{"formula": "BaHfCuAs3", "sg": "Cmcm, no. 63", "xc": "DFT (r2SCAN)", "electronic density of states at the Fermi level N(E_F) [per eV per atom]": 0.17}
{"formula": "K2TiSi6O15", "sg": "P2_1, no. 4", "xc": "DFT (r2SCAN)", "density of states effective mass for electrons [m_0]": 23, "effective density of states at the conduction band edge at room temperature [cm⁻³]": 2.7e+21, "ΔE to next CB [eV]": 0.00, "effective mass of holes [m_0]": 9.5, "valence band DOS mass [m_0]": 9.6, "N_V (300 K) [cm⁻³]": 7.4e+20}